Computed values

compound; case; theory; remark; lower bound of the common logarithm of the H-terminated Ge to SiO₂ uptake-rate ratio at T = 250 °C; lower bound of the common logarithm of the H-terminated Ge to SiO₂ uptake-rate ratio at T = 400 °C; lower bound of the common logarithm of the H-terminated Ge to SiO₂ uptake-rate ratio at T = 550 °C; upper limit on the base-10 logarithm of the ratio of precursor uptake rates on hydrogen-passivated germanium versus SiO₂ at 250 °C; upper limit on the base-10 logarithm of the ratio of precursor uptake rates on hydrogen-passivated germanium versus SiO₂ at 400 °C; upper limit on the base-10 logarithm of the ratio of precursor uptake rates on hydrogen-passivated germanium versus SiO₂ at 550 °C
H-terminated Ge(100)-(2×1) (one H per dimer atom) vs. a-SiO₂ (4.1 OH/nm²); initial uptake of MoOCl4 with no inhibitor, precursor pressure at the surface 10 Pa; transition-state theory on optB88-vdW//r2SCAN+rVV10 (no better than guessing on published processes); "r2SCAN+rVV10 missed its lab check on sticking probabilities; first steps on ideal surfaces, not a film's selectivity; one patch of a glass that a learned potential made; the limits are for a further step that takes 1 s or no time; the slab has a lower form; this approach missed its lab check on selectivity; uptake on H-terminated Ge may be too low"; -2.6; -1.8; -1.3; -0.8; -0.5; -0.3